When cubic Nb-Ir-Co compound NbIrCo4 (F-43m) is calculated with DFT-HSE06, the density of states within about 0.2 eV of the Fermi energy is 0.448 states/eV per atom, the spin polarization around the Fermi energy is -78.71 % and the largest atomic spin magnetic moment is 2.151 Bohr magnetons.
We ran DFT (LDA) on tetragonal Pt-In compound PtIn6 (P4/mmm) (remark: doubtful) and found that its density of states within about 0.2 eV of the Fermi energy is 0.495 states/eV per atom.
We ran DFT-r2SCAN on hexagonal Hf-Ga compound HfGa2 (P6/mmm) and found that its density of states within about 0.2 eV of the Fermi energy is 0.148 states/eV per atom and its ⟨vF⟩ is 5.892 10⁵ m/s.
When rhombohedral magnesium rhodium germanide Mg3Rh3Ge (R-3m) is calculated with LDA (VWN), the density of states within about 0.2 eV of the Fermi energy is 0.186 states/eV per atom.
When orthorhombic lanthanum cobalt carbide LaCoC2 (Amm2) is calculated with BEEF-vdW, the density of states within about 0.2 eV of the Fermi energy is 0.393 states/eV per atom, the ⟨vF⟩ is 1.949 10⁵ m/s, the free-carrier plasma energy averaged over all directions is 1.737 eV and the orientationally averaged ρλ figure of merit is 35.23 10⁻¹⁶ Ω m².
We ran SCAN on cubic Zr-Ta-Al compound ZrTaAl4 (F-43m) and found that its density of states within about 0.2 eV of the Fermi energy is 0.417 states/eV per atom.
We ran AM05 on hexagonal titanium gold zinc carbide Ti4AuZnC2 (P-6m2) (remark: doubtful: the average over energy may be far from the value at the Fermi level itself, and can even change the other way) and found that its density of states within about 0.2 eV of the Fermi energy is 0.720 states/eV per atom.
We ran HSEsol on orthorhombic Y-Ru-Zn compound Y2Ru2Zn (Immm) and found that its density of states within about 0.2 eV of the Fermi energy is 0.440 states/eV per atom.
When tetragonal Sr-Ca-Au compound SrCa2Au3 (P4/mmm) is calculated with WC, the density of states within about 0.2 eV of the Fermi energy is 0.658 states/eV per atom.
We ran BEEF-vdW on tetragonal Ta-Ag-Ga compound Ta2AgGa5 (P4/mmm) and found that its density of states within about 0.2 eV of the Fermi energy is 0.478 states/eV per atom.
We ran rVV10 on CuSnS3 (R-3) and found that its density of states within about 0.2 eV of the Fermi energy is 0.761 states/eV per atom.
When TiWC (Cm) is calculated with DFT-HSE06, the density of states within about 0.2 eV of the Fermi energy is 0.272 states/eV per atom.